Computed values

HSE06 predicts that monoclinic Sr2PbSnO6 in P21/c has a lowest optical phonon frequency at Γ (imaginary shown as negative) of 84.22 cm-1.
PBEsol predicts that tetragonal SrMgAgSi2 in I-4m2 has an incompressibility of 67 GPa.
PET-MAD-S 1.6 (machine-learned potential) gives trigonal Mg3Zn5S7Se in P3m1 an average volume per atom of 21.1 Å3/atom.
HSE06 gives LaInS2 in R-3m an average volume per atom of 29.0 Å3/atom.
HSE06 gives MgZn2CdSTe3 in Pm a formation enthalpy of -0.77 eV/atom.
HSE06 predicts that trigonal SrCdCu2As2 in P-3m1 has a formation enthalpy of -0.52 eV/atom.
PBEsol predicts that monoclinic Lu4O4H3F in Pm has an incompressibility of 133 GPa.
LDA predicts that orthorhombic FeF4 in Cmmm (remark: not the ground state) has a maximum atom-resolved spin moment of 3.088 Bohr magnetons.